Fe3Ni4Al8 (space group Pm-3m) was studied in DFT-r2SCAN, where its total magnetic moment per atom equals 0.06 μB per atom.
La2ThTiO7 (space group No. 63) was studied in DFT-HSE06, where its total magnetic moment per atom equals 0.00 μB per atom.
Within DFT-r2SCAN, Li3PtAg5Sn3 (space group No. 156) is found to have a total magnetic moment per atom of 0.00 μB per atom.
Mo2GeB2 (space group No. 127) was studied in DFT-r2SCAN, where its total magnetic moment per atom equals 0.00 μB per atom.
Ag2MgGeO4 (space group No. 7) was studied in DFT-r2SCAN, where its total magnetic moment per atom equals 0.00 μB per atom.
Within SCAN, Ba3AlO (space group No. 74) (remark: the magnetic order is undecided) is found to have a total magnetic moment per atom of 0.00 μB per atom.
Within r²SCAN+rVV10, Cs2Hf9N12 (space group P21/c) is found to have a total magnetic moment per atom of 0.00 μB per atom.
Within DFT-r2SCAN, Lu3Bi(BO3)4 (space group No. 146) is found to have a total magnetic moment per atom of 0.00 μB per atom.